Calculated properties

With ωB97M-V//r2SCAN+rVV10, we obtain for the reaction HfCl4 → HfCl3* + Cl* at a full inhibitor layer of benzoic acid (bound by PhCOOH + OH* → C7H5O2* + H2O; 5.0 per nm²) on amorphous HfO2 with 6.7 OH per nm² (1.19 nm² cell) (remark: not checked against measurements; one patch of a glass that a learned potential made) a reaction energy to the adsorbed products, relative to the separated reactants of 1.42 eV.
With rev-vdW-DF2//r2SCAN+rVV10, we obtain for the reaction O-[C3H9Si]* + NiCp2 → O-Ni(C5H5)* + [C3H9Si]C5H5 (NiCp2 = bis(cyclopentadienyl)nickel) at a full inhibitor layer of (dimethylamino)trimethylsilane (bound by SiMe3(NMe2) + H* → SiC3H9* + C2H7N; 2.8 per nm²) on a-SiO2 (4.1 OH/nm²) (1.45 nm² cell) (remark: not checked against measurements; its electronic state is in doubt; one patch of a glass that a learned potential made; the slab has a lower form) a reaction energy to the adsorbed products, relative to the separated reactants of 1.91 eV.
With r2SCAN+rVV10, we obtain for the reaction RuO4 → RuO3* + O* at a full inhibitor layer of butyltrihydroxysilane (bound by Si(nBu)(OH)3 → SiC4H11O3* + ½ H2; 5.1 per nm²), less one molecule per cell, on bare Ru(0001) slab (1.57 nm² cell) (remark: not checked against measurements; the reference layer relaxed to a lower form) a reaction energy to the adsorbed products, relative to the separated reactants of -4.19 eV.
Calculations on the reaction SiMe2(nOct)(NMe2) → SiMe2(nOct)* + NMe2* (SiMe2(nOct)(NMe2) = (dimethylamino)dimethyl(octyl)silane) on clean TiN(100) (1.78 nm² cell) with RPBE//r2SCAN+rVV10 (remark: not checked against measurements) yield an energy of the adsorbed products relative to the separated reactants, with surface annealing of 2.35 eV.
Calculations on the reaction Ta(NtBu)(NMe2)3 → Ta(NtBu)(NMe2)2* + NMe2* (Ta(NtBu)(NMe2)3 = (tert-butylimido)tris(dimethylamido)tantalum) at a full inhibitor layer of butanethiol (bound by BuSH → C4H9S* + ½ H2; 6.1 per nm²) on bare Cu(111) (1.48 nm² cell) with rev-vdW-DF2//r2SCAN+rVV10 (remark: not checked against measurements; a product has no bond to the surface, and might desorb; a surface atom is drawn up, over an unknown barrier; includes a rearrangement of the surface) yield a reaction energy to the adsorbed products, relative to the separated reactants of 1.28 eV.
With optB88-vdW//r2SCAN+rVV10, we obtain for the reaction Ru(chd)(CO)2* + H2 → Ru(chd)(CO)2(H2) (which leaves the surface) on AlN(0001), with NH2 on three in four of the top Al atoms and NH3 on the rest, carrying the product of Ru(chd)(CO)3 → Ru(chd)(CO)2* + CO (1.00 nm² cell) (remark: not checked against measurements; the gaseous product is hardly bound there; the polar slab has an unscreened field; the surface rearranged as it relaxed) a reaction energy to the adsorbed products, relative to the separated reactants of -0.14 eV.
With r2SCAN+rVV10, we obtain for the reaction MoF6 → MoF5* + F* at a full inhibitor layer of 3-hexyne (bound by hexyne → C6H9* + ½ H2; 3.3 per nm²) on bare Mo(110) slab (1.54 nm² cell) (remark: not checked against measurements) a reaction energy to the adsorbed products, relative to the separated reactants of -2.46 eV.
With r2SCAN+rVV10, we obtain for the reaction MoO2Cl2 → MoO2Cl* + Cl* at a full inhibitor layer of (dimethylamino)trimethylsilane (bound by SiMe3(NMe2) → SiC3H9* + C2H6N*; 1.2 per nm²), less one molecule per cell, on W(110)-(2×1)-O (0.5 ML, threefold hollow sites) (1.70 nm² cell) (remark: not checked against measurements) a reaction energy to the adsorbed products, relative to the separated reactants of -2.72 eV.
With r2SCAN+rVV10, we obtain for the reaction O-H* + Ru(tmm)(CO)3 → O-Ru(CO)3(tmm·H)* (Ru(tmm)(CO)3 = tricarbonyl(trimethylenemethane)ruthenium) on Si0.5Ge0.5(100) surface in which each Si–Ge dimer has OH on Si and H on Ge, with the OH alternating between the two sides of the row (1.22 nm² cell) (remark: not checked against measurements; one random arrangement of the alloy) a reaction energy to the adsorbed products, relative to the separated reactants of -0.73 eV.
Calculations on the reaction N-H* + Ni(dmap)2 → N-Ni(dmap)* + Hdmap (Ni(dmap)2 = bis(1-dimethylamino-2-propoxo)nickel) on amorphous Si3N4 with 4.3 NH2 and 4.3 NH per nm² (2.33 nm² cell) with ωB97M-V//r2SCAN+rVV10 (remark: not checked against measurements; its edge-sharing tetrahedra may be unusually reactive; one patch of a glass that a learned potential made; the slab has a lower form) yield an E(separated products) − E(separated reactants), with the surface annealed of 0.57 eV.